Calculated properties

DFT-HSE06 predicts that VW8 in I4/mmm, tetragonal has a density of states within about 0.2 eV of the Fermi energy of 0.304 states/eV per atom.
DFT-r2SCAN predicts that Bi substituting for Si in KLaSiSe4 in P21 (1 in 4) has an energy of substitution of 2.58 eV.